Computed values

the gas-phase protolysis Rh(OH)2F4 + H2O → Rh(OH)3F3 + HF; CCSD(T)//ωB97X-D3(BJ) (remark: the same calculation in ωB97M-V missed its lab check on activation energies; a large T1 diagnostic; its basis overbinds saddles with such heavy atoms, so the barrier is probably too low); ΔH_act at 298 K (quartet PES, separated reactants as zero): 65.4 kJ mol⁻¹
fluorine-terminated (101) surface of α-cristobalite SiO₂ with 4.9 F atoms/nm², surface F atom (bonded to Si, and to Zr of the adsorbate; 0.5 Å below the adsorbate-free surface's top heavy atom) beside intact adsorbed Zr(NMe2)4, coverage = 0.61/nm2; r²SCAN on r²SCAN+rVV10 geometries (remark: at best metastable, as a reacted form is lower); Q_Bader of F (ground state): -0.85 e; Bader charge on F in the core-hole state, including the charge of the hole: -0.07 e
ZB InP, Se-vacancy pair (Se_{P}–v_{In}), charge -1, spin 1/2, about Cs symmetry, nucleus: In with 4 P at 2.54 to 2.57 Å, 2.55 Å from the atom with the most spin, mean of 2 alike; PBEsol on HSE06 geometries; ∫(ρ↑ − ρ↓) dV over the atom's Voronoi cell: 0.008 electrons
one-layer-thick 2D WSe₂, one impact of a neutral 25 eV Ar atom, normal-incidence trajectory aimed 0.1 Å off the highest W, 1.84 Å from one top-layer Se and 1.87 Å from another, slab at 0 K, depths from the highest host atom, positive downward; r²SCAN molecular dynamics (remark: one trajectory, not a mean); distance between the projectile and the closest atom at time 45.4 fs: 1.94 angstrom; distance between the projectile and the closest atom at time 63.8 fs: 2.78 angstrom; distance between the projectile and the closest atom at time 77 fs: 3.29 angstrom; distance between the projectile and the closest atom at time 89.3 fs: 3.61 angstrom; distance between the projectile and the closest atom at time 101.4 fs: 3.89 angstrom; distance between the projectile and the closest atom at time 113.5 fs: 4.19 angstrom
NiSi (Pnma), In randomly substituted for Si, 3.1 defects per 100 lattice sites, i.e. 6% of the Si sublattice; r²SCAN on PBEsol geometries; DOS at EF: 0.26 states/(eV atom)
Ta₂N (P3̄m1), isolated [0001] wire in vacuum, 0.65 nm in diameter,, 12 atoms per unit cell, composition Ta₈N₄; PBEsol on rescaled r²SCAN geometries (remark: not checked against measurements); formation energy per atom relative to the parent bulk crystal at 0 K: 1.612 eV atom⁻¹; excess energy normalized by the nominal surface area at 0 K: 3.15 J/m²
β-Si3N4 (P63/m), Tc on Si's site, charge +2, spin 1/2, about Cs symmetry, nucleus: Si with 4 N at 1.71 to 1.78 Å, 3.02 Å from the atom with the most spin, mean of 2 alike; HSE06 hybrid DFT (remark: the isotropic part lacks core polarization); isotropic ²⁹Si hyperfine parameter A_iso: -16.2 MHz; ²⁹Si dipolar hyperfine coupling T (A∥ = a_iso + 2T): -2.08 MHz
Si₀.₅Ge₀.₅(100) with all dimers as OH–Si–Ge–H, alternating in orientation along the row, N atom (in C8H26N4Sn; bonded to 2 C and Sn) of reacted Sn(NMe2)4 (turned into C8H26N4Sn (with H2 from the slab, on Ge)), coverage = 0.82/nm2; PBEsol ΔSCF on r²SCAN+rVV10 geometries (remark: not checked against measurements; one random arrangement of the alloy; other products may be lower); N 1s core-electron binding energy shift (ΔCEBE) relative to N attached to 2 C and one Sn in gaseous Sn(N(CH3)2)4: -1.00 eV
diffusion of H along the (112̄4)[11̄00] symmetric tilt GB in hcp Ru; DFT (PBEsol) (remark: the same calculation in r2SCAN missed its lab check); interstitial H migration energy along [11̄00]: 0.84 eV; interstitial H migration energy along [224̄3̄]: 0.73 eV
In-Ga-Zn oxide (amorphous, 1:1:2 metal atomic ratio), O atom (bonded to 1 In, 1 Ga and 1 Zn; 2.93 Å from the defect) at interstitial H (charge -1; as H on metal; nearest metals Ga at 1.7 Å, Zn at 2.2 Å, In at 2.2 Å, Zn at 2.8 Å and In at 3.1 Å); r2SCAN meta-GGA (remark: not checked against measurements; a learned potential made the glass; usually not the lowest form at this charge; without the cell's charged background, about 0.2 eV higher per unit of positive charge; with the core hole its sign may differ); initial-state O 1s core-level binding energy shift relative to the O average in the defect-free film: -0.18 eV; initial-state contribution to the O 1s binding energy shift, referenced to the same atom with no defect present: 0.11 eV
In-Ga-Zn oxide (amorphous, 10:1:1 metal atomic ratio), In atom (with a share of the trapped electrons; neighbours O at 2.09, 2.20, 2.31 and 2.32 Å; nearest metal In at 2.89 Å; 2.71 Å from the defect) at interstitial H (charge -1; as a hydroxyl; nearest metals Ga at 2.5 Å, In at 2.7 Å, In at 2.9 Å, In at 2.9 Å and In at 2.9 Å); r2SCAN meta-GGA (remark: such values missed their lab check, which had only other elements; a learned potential made the glass; metals trap two of the electrons, and in HSE06 such forms are almost never as stable as charge +1); C_Q (e²qQ/h) of ¹¹⁵In: -382 MHz; asymmetry ηQ of the quadrupole coupling tensor: 0.19
interstitial carbon close to the interface of Al₂O₃ with the (0001) face of 4H-SiC, 3.1 Å into the amorphous Al2O3 from interface 1, the Si face, (0001), of 4H-SiC against Al2O3, bonded to 1 Al + 2 O at charge +2, bonded to 4 Al at charge -4, Fermi level at the VBM of 4H-SiC, against graphite; HISS (remark: one site in one model; not checked against measurements); formation energy of the 0 charge state: 4.04 eV; formation energy of the -1 charge state: 6.17 eV
aqueous-phase scission of the silicon–nitrogen bond in SiF₃-N(CH₃)SiH₃ (a molecular model for SiCN) by the F⁻ ion, 3 additional explicit water molecules, 1 M etchant, associative mechanism; ωB97M-V/C-PCM//B3LYP-D4 (remark: this method missed its lab check); ΔG(isolated reactants → Si–N cleavage TS4) at 25 °C: -40.8 kJ mol⁻¹; Gibbs free energy change from the separated reactants to the product complex at 25 °C: -58.0 kJ mol⁻¹
•In≡P2O dangling bond with an added Cl, near the HfO₂/InP(001) interface with In termination, interface 2: InP(001)/HfO₂, lower InP face, cation termination, 1.0 Å into InP; HISS (remark: one site in one model; the site was built around H, so may be tight; a lower structure may be missing; the passivant also bonds to other atoms; not checked against measurements); Eb vs. free Cl atom (EF = EV of InP, positive when bound): 2.75 eV; binding energy with respect to free atomic chlorine for a mid-gap Fermi level in InP (positive means favourable): 2.31 eV; energy released on binding a free Cl atom with the Fermi level at the bottom of the InP conduction band: 3.16 eV
overall reaction TiI₄ (g) + 6SiH₃Cl (g) → TiSi₂ (s) + SiI₄ (g) + 3SiH₂Cl₂ (g) + 6H₂ (g); rev-vdW-DF2 (remark: this method missed its lab check, putting depositions too far uphill); reaction energy (electronic): -0.49 eV; ΔG_rxn (200 °C, each gas at 1 bar): -1.86 eV; ΔG_rxn (300 °C, each gas at 1 bar): -2.11 eV; ΔG_rxn (400 °C, each gas at 1 bar): -2.37 eV
SiMe3(NMe2) adsorbed on GaAs(110), with one OH on each top Ga and one H on each top As, coverage 0.74 per nm², reacted: SiC5H16N (with H from the surface, unbound); rev-vdW-DF2//r²SCAN+rVV10 (remark: not checked against measurements; the surface is metastable, as it has a lower form; other products may be lower); energy change on reactive adsorption of the gas-phase molecule (negative if exothermic): -1.45 eV
In-Ga-Zn oxide (amorphous, 3:1:2 metal atomic ratio), O atom (bonded to 4 In; 2.96 Å from the defect) at an O vacancy with one H 3.3 Å away (charge -1; as H on metal; the missing O was bonded to 3 In and 1 Zn; the metals nearest to the vacant site are In at 1.7 Å, In at 2.1 Å, In at 2.5 Å, In at 2.7 Å and Zn at 3.7 Å); HSE06 on r²SCAN geometries (remark: such values missed their lab check; a learned potential made the glass; it may ionize in a larger cell; metals trap two of the electrons, and in HSE06 such forms are almost never as stable as charge +1); ¹⁷O QCC (C_Q): 2.81 MHz
amorphous Ga-Zn-O with Ga:Zn = 5:1, Ga atom (bonded to 5 O; 3.99 Å from the defect) at interstitial H (charge -1; as H on metal; nearest metals Ga at 1.7 Å, Zn at 1.7 Å, Ga at 3.0 Å, Ga at 3.1 Å and Ga at 3.2 Å); r2SCAN meta-GGA (remark: not checked against measurements; a learned potential made the glass; usually not the lowest form at this charge; includes a lasting rearrangement of the glass; without the cell's charged background, about 0.2 eV higher per unit of positive charge; with the core hole its sign may differ); initial-state Ga 1s core-level binding energy shift relative to the Ga average in the defect-free film: 0.30 eV; initial-state contribution to the Ga 1s binding energy shift, referenced to the same atom with no defect present: 0.04 eV
fluorinated wurtzite ZnO(10-10), with 11.9 F per nm², ligand transfer F* + BI3 → I* + BFI2, which hands I to a top Zn atom (originally bonded to 4 F and 1 O), 1.34 nm² cell; transition-state theory on r²SCAN+rVV10 (remark: this method missed its lab check on barriers; a higher saddle may lie on the way; the products lie above the transition state; the surface is metastable, as it has a lower form); log10 k_ads→TS (s⁻¹) at 150 °C, adsorbed state as reactant: 11.5; log10 k_ads→TS (s⁻¹) at 250 °C, adsorbed state as reactant: 11.8; log10 k_ads→TS (s⁻¹) at 350 °C, adsorbed state as reactant: 12.0
the aqueous cleavage of the Si-H bond of SiH-H on an edge of a ten-atom cage cut from silicon and capped with H, as on a (100) face (a cluster model of silicon) by HF2⁻ with NH4⁺, 3 further explicit waters, etchant at 1 mol/L, its parts already together, associative path; r²SCAN-D4/SMD//B3LYP-D4 (remark: this method missed its lab check; the change with temperature is unreliable); log10 k (Eyring, per bond, k in s⁻¹, 80 °C, 1 M preassociated etchant): -0.1
(0001)-oriented α-Al₂O₃ with its surface hydroxylated to 15.3 bridging OH per nm², C atom (in C4H13AlN; bonded to 3 H and N; one of 2 alike) of the adsorbed product of the step O-H* + AlH3(NEtMe2) → O-AlH2(NEtMe2)* + H2, coverage = 0.73/nm2; r²SCAN+rVV10 (remark: the product may have lower forms); length of the shortest carbon–hydrogen bond: 1.09 angstrom; largest bonded C–H distance: 1.10 angstrom; bond length d(C-N): 1.47 angstrom; height above the topmost non-hydrogen atom of the adsorbate-free surface: 3.0 angstrom
TiAlN₂ (I4₁/amd), Clᵢ migration, at rest Cl takes a site of N and pushes that atom out, at the highest saddle for diffusion in three dimensions, Cl next to 2 Al and 2 Ti and 4 N, host N displaced off the lattice sites; r2SCAN meta-GGA (remark: rough, from a coarse k-mesh); relaxation volume: 28.5 Å3
amorphous Ga-Zn-O with Ga:Zn = 2:1, O atom (bonded to 2 Ga and 2 Zn; to 1 Ga and 2 Zn without the defect; 2.75 Å from the defect) at interstitial H (charge -1; as H on metal; nearest metals Ga at 1.6 Å, Zn at 1.8 Å, Ga at 3.0 Å, Ga at 3.1 Å and Ga at 3.2 Å); LAK on r²SCAN geometries (remark: such values missed their lab check; a learned potential made the glass; usually not the lowest form at this charge; includes a lasting rearrangement of the glass; the sign means little, as η is near 1); ¹⁷O QCC (C_Q): 2.16 MHz
4H-SiC (P63mc), Gd on C's site, 4H polytype, quasi-cubic (k) C site, charge +2, 1 unpaired electron, Gd relaxed off the site; r2SCAN meta-GGA; gadolinium–silicon separation for the 3rd to 4th closest Si atoms in the combined coordination environment of Gd and its starting site: 2.68 angstrom; radial force constant for the 3rd to 4th shortest Gd–Si contacts (counting Si atoms neighbouring Gd or its unrelaxed site): 8.5 eV/Å²